Compound & Symmetry & Case & Method & Remark & Result \\
\hline
RhAu$_{8}$ & I4/mmm & uniaxial [001] strain of -3% & SOGGA & - & density of states within about 0.2 eV of the Fermi energy 0.534 states/eV per atom; E(ε) − E(0) 1.539 meV atom⁻¹; applied uniaxial stress (σ > 0 for tension) -0.942 GPa \\
WSnSeS$_{3}$ & - & two-dimensional (2D) nanosheet & GGA-PBEsol & - & density of states within about 0.2 eV of the Fermi energy 0.233 states/eV per atom \\
Ti$_{3}$CrB$_{4}$ & R$\bar{3}$m & - & r²SCAN & - & density of states within about 0.2 eV of the Fermi energy 0.394 states/eV per atom \\
LaLi$_{3}$Al$_{2}$ & P6/mmm & uniaxial [11$\bar{2}$0] strain of +0.5% & sX-LDA & doubtful: the cells may differ in a second way, such as a distortion that only some of them made, so their differences needn't come from the stated change & density of states within about 0.2 eV of the Fermi energy 0.587 states/eV per atom \\
ZrIr6Al & P4/mmm & - & M06-SX & - & density of states within about 0.2 eV of the Fermi energy 0.362 states/eV per atom \\
Zr$_{2}$GaB & R$\bar{3}$m & - & optB88-vdW & - & density of states within about 0.2 eV of the Fermi energy 0.494 states/eV per atom; average electron speed at the Fermi level 4.417 10⁵ m/s \\
Pt$_{3}$TeS$_{3}$Se$_{2}$ & P3m1 & biaxially strained by -3% in the (0001) plane & OFR2 & - & density of states within about 0.2 eV of the Fermi energy 0.117 states/eV per atom \\
Rh$_{4}$Ga$_{3}$Ge & R3 & lattice fixed to that of Co$_{4}$Ga$_{3}$Ge & GGA-PBEsol & - & density of states within about 0.2 eV of the Fermi energy 0.458 states/eV per atom \\
Ru$_{3}$Ni & Pmm2 & under biaxial strain of +1.5% in the (001) plane, other dimensions fixed & rev-vdW-DF2 & - & density of states within about 0.2 eV of the Fermi energy 1.077 states/eV per atom; average electron speed at the Fermi level 3.425 10⁵ m/s; E(ε) − E(0) 12.49 meV atom⁻¹; mean in-plane stress σ$_{∥}$ (positive = tensile) 9.829 GPa \\
Hf$_{4}$GaGeC$_{2}$ & P$\bar{6}$m2 & - & r²SCAN & - & density of states within about 0.2 eV of the Fermi energy 0.322 states/eV per atom; polycrystalline shear modulus in the Voigt-Reuss-Hill approximation 109.6 GPa; Hill Young's modulus E$_{H}$ 267.1 GPa; C11 304.7 GPa; C12 78.57 GPa; C13 92.47 GPa \\
UPAs & P4/nmm & - & PBEsol+SOC & - & density of states within about 0.2 eV of the Fermi energy 1.683 states/eV per atom; maximum spin magnetic moment on a single atom 0.999 μB; largest absolute orbital contribution to an atom's magnetic moment 1.364 μB \\
Y2Hg2In & P4/mbm & -3% biaxial strain in the (100) plane & GGA-PBEsol & - & density of states within about 0.2 eV of the Fermi energy 0.656 states/eV per atom; E(ε) − E(0) 14.38 meV atom⁻¹; mean in-plane stress σ$_{∥}$ (positive = tensile) -2.971 GPa \\
Ge$_{3}$Si$_{4}$ & R$\bar{3}$m & - & HSE & - & density of states within about 0.2 eV of the Fermi energy 0.297 states/eV per atom \\
Ta$_{3}$W$_{3}$Mo$_{2}$ & Immm & uniaxial [001] strain of +2.4% & HSE & - & density of states within about 0.2 eV of the Fermi energy 0.440 states/eV per atom; E(ε) − E(0) 8.132 meV atom⁻¹; applied uniaxial stress (σ > 0 for tension) 6.654 GPa \\
NiCuH$_{6}$ & R$\bar{3}$ & - & GGA-PBEsol & - & density of states within about 0.2 eV of the Fermi energy 0.138 states/eV per atom \\
V$_{5}$Mn$_{4}$Cu & P4/mmm & - & vdW-DF-cx & - & density of states within about 0.2 eV of the Fermi energy 0.560 states/eV per atom \\